gas-phase ligand exchange SiHCl3 + Al(N(CH3)2)3 → SiHCl2N(CH3)2 + Al(N(CH3)2)2Cl by ωB97X-D3(BJ) → reaction entropy at 298 K and 1 bar 30.9 J/(mol K), zero-point contribution to the reaction enthalpy 2.3 kJ/mol
the gas-phase reaction HfI4 + HOSiH2OSiH2OH → Hf(OSiH2OSiH2OH)I3 + HI, second reactant: a molecular model of a pair of neighbouring silanols; surface modeled: silica by ωB97X-D3(BJ) (remark: the new group bends back onto the metal, which a surface may not allow) → reaction entropy at 298 K and 1 bar -36.9 J/(mol K), zero-point contribution to the reaction enthalpy -10.1 kJ/mol
the gas-phase ligand exchange MoBr4 + SiH2Cl2 → MoBr3Cl + SiH2BrCl by ωB97X-D3(BJ) → reaction entropy at 298 K and 1 bar 21.0 J/(mol K), zero-point contribution to the reaction enthalpy -0.2 kJ/mol
gas-phase formation of MoOCl2I and SiH2ClI from MoOCl3 and SiH2I2 via ligand exchange by ωB97X-D3(BJ) → reaction entropy at 298 K and 1 bar 1.7 J/(mol K), zero-point contribution to the reaction enthalpy 1.0 kJ/mol
the gas-phase silylation PtCl2(CO)2 + SiH2Cl2 → Pt(SiHCl2)Cl(CO)2 + HCl by ωB97X-D3(BJ) → reaction entropy at 298 K and 1 bar -9.3 J/(mol K), zero-point contribution to the reaction enthalpy -6.7 kJ/mol
gas-phase reaction Ru(C2H5)Cp(CO)2 + cyclo[OSiH2OSiH2OSiH2OSiH2] → Ru(OSiH2OSiH2OSiH2OSiH2CH2CH3)Cp(CO)2, second reactant: a molecular model of a siloxane ring of four Si; surface modeled: silica by ωB97X-D3(BJ) → reaction entropy at 298 K and 1 bar -182.5 J/(mol K), zero-point contribution to the reaction enthalpy 0.4 kJ/mol
the gas-phase reaction Si(CH3)3(N(CH3)2) + Si(NH2)4 → Si(CH3)3(NHSi(NH2)3) + HN(CH3)2, second reactant: a molecular model of an amino group; surface modeled: silicon nitride by ωB97X-D3(BJ) → reaction entropy at 298 K and 1 bar 4.2 J/(mol K), zero-point contribution to the reaction enthalpy 2.2 kJ/mol
the gas-phase protolysis Hf(N(CH3)2)4 + HCl → Hf(N(CH3)2)3Cl + HN(CH3)2 by ωB97X-D3(BJ) → reaction entropy at 298 K and 1 bar 16.7 J/(mol K), zero-point contribution to the reaction enthalpy 17.7 kJ/mol
gas-phase formation of Hf(CH3)I3 and Al(CH3)2I from HfI4 and Al(CH3)3 via ligand exchange by ωB97X-D3(BJ) → reaction entropy at 298 K and 1 bar 28.4 J/(mol K), zero-point contribution to the reaction enthalpy -0.6 kJ/mol
gas-phase proton-transfer reaction MoO2F2 + HCl → MoO2ClF + HF by ωB97X-D3(BJ) → reaction entropy at 298 K and 1 bar 4.1 J/(mol K), zero-point contribution to the reaction enthalpy 4.2 kJ/mol
the gas-phase ligand exchange NbBr5 + Zn(C2H5)2 → Nb(C2H5)Br4 + Zn(C2H5)Br by ωB97X-D3(BJ) → reaction entropy at 298 K and 1 bar 2.0 J/(mol K), zero-point contribution to the reaction enthalpy 3.2 kJ/mol
gas-phase reaction CH3CH2OH + Si(O)(OSiH3)3 → CH3CHOH + Si(OH)(OSiH3)3, second reactant: a molecular model of a non-bridging oxygen, which is an Si-O radical; surface modeled: silica by ωB97X-D3(BJ) → reaction entropy at 298 K and 1 bar 3.1 J/(mol K), zero-point contribution to the reaction enthalpy -5.9 kJ/mol